First-principles data

At the r2SCAN+rVV10 level, a loss peak (mostly the C-H stretch of CH2 bonded to C and N) in the infrared difference spectrum (after less before, reacting groups only, field normal to the surface, 20 cm-1 line width) of the step O-Hf(NEtMe)(OH)2* + H2O → O-Hf(OH)3* + HNEtMe (earlier: Hf(NEtMe)4 binds at O-H and loses NEtMe as HNEtMe, then H2O replaces the grafted group's NEtMe with OH, releasing HNEtMe (twice)) on α-cristobalite SiO2(101) with 4.9 single silanols per nm² (1.6 nm² cell) (remark: such values missed their lab check in r2SCAN+rVV10; the product may have lower forms) shows a ν̃_harm of 2953 1/cm.